Calculated properties

Within r²SCAN, Sn$_2$CoSi$_2$ in C2/m is found to have a mean distance from the Sn site to its first shell of neighbours of 3.147 Å.

SnGeO$_4$ in Cm was studied in r²SCAN, where its mean distance from the Sn site to its first shell of neighbours equals 2.034 Å.

Within r²SCAN+rVV10, Sn$_2$H$_2$Cl$_4$ in P2$_1$/c is found to have a mean distance from the Sn site to its first shell of neighbours of 1.700 Å.

Within r²SCAN, PbSn4O9 in C2 is found to have a mean distance from the Sn site to its first shell of neighbours of 2.008 Å.

Within r²SCAN, Sn$_2$Zn$_2$Au$_2$Sc$_3$ in Cm is found to have a mean distance from the Sn site to its first shell of neighbours of 2.978 Å.

SnSTe in P2/m was studied in r²SCAN+rVV10, where its mean distance from the Sn site to its first shell of neighbours equals 2.631 Å.

Within r²SCAN, Sn$_5$Si$_4$C$_3$ in Pm (remark: doubtful: the result may have an error that comes from the set-up or the analysis) is found to have a mean distance from the Sn site to its first shell of neighbours of 2.400 Å.

Ga$_2$Sn$_7$O$_6$ in C2/m was studied in r²SCAN, where its mean distance from the Sn site to its first shell of neighbours equals 2.363 Å.

Sn7C in Pm was studied in r²SCAN, where its mean distance from the Sn site to its first shell of neighbours equals 2.718 Å.

Within GGA-PBEsol, Sn$_3$Ca$_2$Sr$_2$GeN$_4$ in Pm is found to have a mean distance from the Sn site to its first shell of neighbours of 2.053 Å.